Calculations on MoO2Br on the Si-terminated (110) surface of Mo3Si precovered with 11.8 O/nm² (1.35 nm² cell) with RPBE//rev-vdW-DF2 (remark: the same calculation in rev-vdW-DF2 missed its lab check on clean surfaces; the surface itself rearranges; the layer rearranges into a higher form than its reference, and a lower one may exist; the layer has a lower arrangement that the search missed) yield an adsorption energy (negative if bound) of -1.95 eV. With HISS, we obtain for the F_O defect in amorphous InGaZnO4 (at an O site originally bonded to Zn at 1.96 Å, In at 2.03 Å, In at 2.08 Å) (remark: a learned potential made the glass; not checked against measurements; one site in one model; one of its charges may have a lower form; the ion has left its site, so it's more like an interstitial near a neutral vacancy; includes a lasting rearrangement of the glass) a transition level below conduction band (+1/-1) of 0.22 eV. Calculations on Bi on Si's site in Si2N2O (Cmc21) (in its lowest form at each charge) with DD-r²SCAN (remark: not checked against measurements) yield a relaxation volume (charge +1, Fermi level at the valence band top) of 9.0 Å³, a relaxation volume (charge +1, Fermi level at the conduction band bottom) of 19.1 Å³, a slope of the formation energy with tensile biaxial strain in the (001) plane (charge +1, Fermi level at the valence band top) of -138 meV/% and a slope of the formation energy with tensile strain under uniaxial stress along [100] (charge +1, Fermi level at the valence band top) of -57 meV/%. Calculations on intact adsorbed acetic acid on hydroxylated monoclinic HfO2(001), with 7.6 bridging OH per nm² (coverage 0.95 per nm²) with r²SCAN on r²SCAN+rVV10 geometries (remark: at best metastable, as a reacted form is lower) yield a shift of the vacuum level by the adsorbate (relative to the adsorbate-free surface) of -0.57 eV. Calculations on an unsupported (0001) slab of corundum-type α-Al2O3 (space group R-3c) containing 7 cation layers (indexed on a 4.8 × 4.8 × 13.0 Å cell, 2×2 cell, bare, doped with 1 La for Al per 78 Å² cell, dopants in the middle layers) with LDA on r²SCAN+rVV10 geometries (remark: not checked against measurements) yield a solution energy (taking up hexagonal La2O3 and giving off corundum) of 3.938 eV per La and a magnitude of the change on doping in the vacuum-level step of 0.61 eV. Calculations on a Cd substitutional in diamond (carbon) (charge 0, spin 1, about C3v symmetry, nucleus: C with 4 C at 1.50 to 1.57 Å, 1.5 Å from the atom with the most spin, mean of 6 alike) with HSE06 yield a principal ¹³C hyperfine value (smallest in size) of -5.83 MHz, a principal ¹³C hyperfine value (middle in size) of -7.98 MHz, a principal ¹³C hyperfine value (largest in size) of -9.18 MHz and a core-polarization part of the isotropic ¹³C hyperfine coupling of 0.17 MHz. With r²SCAN ΔSCF on r²SCAN+rVV10 geometries, we obtain for a C atom (in a molecule with no bond to the surface; bonded to 3 H and N; one of 6 alike) of intact adsorbed HfCp(NMe2)3 on OH- and H-passivated Si(100)-2×1 (one of each per dimer, OH lining one side of the row and H the other) (coverage 0.85 per nm²) (remark: not checked against measurements; the surface is metastable, as it has a lower form) a core-level C 1s binding-energy shift (relative to C bonded to 3 H and N in gaseous HfCp(NMe2)3) of -0.35 eV, an initial-state part of the C 1s shift (relative to C bonded to 3 H and N in gaseous HfCp(NMe2)3) of 0.70 eV and a final-state (screening) part of the C 1s shift (relative to C bonded to 3 H and N in gaseous HfCp(NMe2)3) of -1.05 eV. With r²SCAN+rVV10, we obtain for the band of the scissor of CH2 bonded to two C (mixed with the bend of CH bonded to two C and Ru; 2 modes per cell) at the reacting site after the step Ru(chd)(CO)3 → Ru(chd)(CO)2* + CO (chd = 1,3-cyclohexadiene) on surface-hydroxylated α-Al2O3(0001) with bridge-bonded OH at an areal density of 15.3 nm⁻² (1.4 nm² cell) (remark: the product may have lower forms) a share of the named motion in the band of 65 %. With LAK on r²SCAN geometries, we obtain for an O atom (bonded to 3 Ga; 3.61 Å from the defect) at interstitial H (charge -1; as a hydroxyl; nearest metals Ga at 2.4 Å, Ga at 2.5 Å, Ga at 2.5 Å, Ga at 2.7 Å and Ga at 2.9 Å) in amorphous gallium-zinc oxide (5:1 Ga:Zn) (remark: such values missed their lab check; a learned potential made the glass; metals trap two of the electrons; includes a lasting rearrangement of the glass) a quadrupole coupling C_Q of ¹⁷O of 4.76 MHz. With HISS, we obtain for Ge on Hf's site in HfSiO4 (I41/amd) (net spin 0 μB at charge 0 and 1 μB at charge -1) (remark: one charge is never the lowest (negative U); such values missed their lab check) a vertical emission energy if radiative (electron capture at charge 0) of 1.45 eV, a vertical photoionization energy (electron release from charge -1) of 5.16 eV, a vertical emission energy if radiative (hole capture at charge -1) of 3.05 eV and a vertical photoionization energy (hole release from charge 0) of 6.76 eV. With PBEsol, we obtain for the band of the rock of NH2 bonded to Si (mixed with the motion of the slab's own bonds; 7 modes per cell) at the reacting site before the step N-H* + HfI4 → N-HfI3* + HI on β-phase Si3N4 (0001) surface with areal densities of 6.0 NH2/nm² and 6.0 NH/nm² (1.5 nm² cell) (remark: not checked against measurements) an infrared intensity (per cell, field normal to the surface) of 6.1 km/mol. With r2SCAN, we obtain for an O atom (bonded to 2 Ga and 1 Zn; 1.73 Å from the defect) at interstitial H (charge +1; as a hydroxyl; nearest metals Zn at 2.3 Å, Zn at 2.5 Å, Ga at 2.6 Å, Zn at 2.8 Å and Ga at 2.9 Å) in amorphous gallium-zinc oxide (1:2 Ga:Zn) (remark: such values missed their lab check; a learned potential made the glass; includes a lasting rearrangement of the glass) a quadrupole coupling C_Q of ¹⁷O of -3.93 MHz and a field-gradient asymmetry η of 0.58.